DFT results

| compound | system | functional | remark | formation energy for a defect charge of +2 [eV] | formation energy for a defect charge of +1 [eV] | formation energy for a defect charge of 0 [eV] |
|---|---|---|---|---|---|---|
| an O vacancy near the interface of nitrided SiO2 on 4H-SiC(11-20) | 5.3 Å into the amorphous SiO2 from interface 1, at a site bonded to 2 Si, Fermi level at the VBM of 4H-SiC, against O2 molecules | r2SCAN | one site in one model; not checked against measurements | 7.60 | 7.13 | 5.85 |